Calculated properties

tetragonal LiCa₂CuO₄ (P4/mmm, tetragonal) by DFT-r2SCAN → calculated bandgap energy 0.5 eV